We ran optPBE-vdW on HfZrNb2Sn2 [Fmm2] and found that its theoretical band gap is 0.0 eV. We ran vdW-DF-cx on the (100) surface of MgHf2Ni2 [P4/mbm] (14.4 Å film) (remark: doubtful: it includes the strain energy of another functional's geometry) and found that its surface energy is 2.2 J/m². We ran sX-LDA on a neutral Ba-site vacancy in rhombohedral CuBa₂O₂F [R3̄m] (42-atom cell) (remark: doubtful) and found that its theoretical widest gap near the Fermi level is 1.907 eV and its theoretical gap between filled and empty levels is 1.907 eV. We ran r²SCAN+SOC on tetragonal Al₂AuZr [P4/mmm] and found that its density of states within about 0.4 eV of the Fermi level is 0.375 states/eV per atom. We ran PBEsol on a neutral W-site vacancy (site 3 of 3) in trigonal WVN₂ [P3m1] (48-atom cell, from the pure elements) and found that its formation energy is -0.7 eV. When a neutral Al-site vacancy (12-fold site) in orthorhombic Al₈Cu₄Zr [Immm] (26-atom cell) is calculated with BEEF-vdW, the density of states within about 0.4 eV of the Fermi level is 0.292 states/eV per atom. We ran LAK on the tetragonal MgK₂H₄(001) surface [I4/mmm] (6.7 Å film) and found that its ionization potential is 3.9 eV. When a Ge substitutional on Si in tetragonal Ga₂SiTe [I4̄2d] (1 in 8) is calculated with rev-vdW-DF2, the theoretical widest gap near the Fermi level is 0.690 eV and the theoretical gap between filled and empty levels is 0.690 eV. We ran vdW-DF2 on a neutral Pt-on-Al antisite (next to 6 Al, 2 Cu and 6 Ni) in tetragonal Al₆CuNi₄Pt [P4mm] (24-atom cell, from the pure elements) (remark: doubtful: it includes the strain energy of another functional's geometry) and found that its formation energy is 0.5 eV. We ran r²SCAN+D3(BJ)-ATM+SOC on the cubic AlCuGe(110) surface [F4̄3m] (6.1 Å film) and found that its surface energy is 1.3 J/m². When a free-standing 2D crystal of triclinic TiS₂I₂ [P1̄] (1 layer) is calculated with HSE06+D3, the theoretical smallest direct gap is 1.871 eV. We ran DD-r²SCANH on a neutral Te-site vacancy (next to 1 Cd and 3 Mg) in rhombohedral ordered Mg₀.₂₅Cd₀.₇₅S₀.₂₅Te₀.₇₅ [R3m] (32-atom cell) and found that its theoretical widest gap near the Fermi level is 1.694 eV and its theoretical gap between filled and empty levels is 1.694 eV. We ran HSE06 on tetragonal ordered Si₀.₅Ge₀.₁Sn₀.₄ [I4̄m2] and found that its theoretical widest gap near the Fermi level is 0.809 eV and its theoretical gap between filled and empty levels is 0.809 eV. We ran HSE06 on the tetragonal VNbB(100) surface [I4/mmm] (6.6 Å film) and found that its theoretical band gap is 0.0 eV. We ran r²SCAN+rVV10 on a free-standing 2D crystal of monoclinic Mo₃S₂SeTe₃ [Cm] (2 layers) and found that its mean distance to the nearest neighbour is 2.521 Å, its height between the outermost atoms is 10.71 Å and its mean spacing of the layers is 6.839 Å. When tetragonal Ag₄CoSc₅ [P4/mmm] is calculated with PBEsol, the bulk modulus is 96 GPa.